Simulation summary

Crystal & System & Theory & Remark & Result \\
\hline
clean (111) facet of Pt & reaction MoO2Cl2 → MoO2Cl* + Cl* at a full inhibitor layer of acetylacetone (enol) (bound by Hacac → C5H7O2* + ½ H2; 2.4 per nm²), 1.67 nm² periodic slab model & r2SCAN+rVV10 & an unconfirmed saddle; the inhibitors move aside, over an unknown barrier & Mo–Cl distance between the reacting atoms in the transition state 3.21 Å; Mo–Pt distance between the reacting atoms in the transition state 2.48 Å; Cl–Pt distance between the reacting atoms in the transition state 2.34 Å \\
bare W(110) & reaction MoCl5 → MoCl4* + Cl* at a full inhibitor layer of iodoethane (bound by EtI → C2H4* + I* + ½ H2; 2.7 per nm²), less one molecule per cell,, 1.48 nm² cell & r2SCAN+rVV10 & an unconfirmed saddle; the inhibitors move aside, over an unknown barrier; the reference layer relaxed to a lower form & Mo–Cl distance between the reacting atoms in the transition state 3.16 Å; Mo–W distance between the reacting atoms in the transition state 3.08 Å; Cl–W distance between the reacting atoms in the transition state 3.42 Å \\
TiN(100) (clean surface) & reaction MoO2Cl2 → MoO2Cl* + Cl* at a full inhibitor layer of 3-hexyne (bound by hexyne → C6H9* + ½ H2; 2.8 per nm²), less one molecule per cell,, 1.78 nm² periodic slab model & r2SCAN+rVV10 & - & Mo–Cl distance between the reacting atoms in the transition state 3.43 Å; Cl–Ti distance between the reacting atoms in the transition state 2.90 Å \\
clean (110) facet of Mo & reaction MoOCl4 → MoOCl3* + Cl* at a full inhibitor layer of bis(dimethylamino)dimethylsilane (bound by SiMe2(NMe2)2 → SiC6H17N2* + ½ H2; 2.0 per nm²), less one molecule per cell,, 1.54 nm² periodic slab model & r2SCAN+rVV10 & - & shorter of the two reacting Mo-Cl distances at the TS 2.53 Å; longer active Mo-Cl distance in the transition state 2.80 Å; reacting Mo-Mo distance at the TS 2.60 Å \\
bare Ru(0001) & reaction MoCl5 → MoCl4* + Cl* at a full inhibitor layer of 3-hexyne (bound by hexyne → C6H9* + ½ H2; 3.2 per nm²), 1.57 nm² cell & r2SCAN+rVV10 & an unconfirmed saddle & Mo–Cl distance between the reacting atoms in the transition state 2.77 Å; Cl–Ru distance between the reacting atoms in the transition state 2.93 Å \\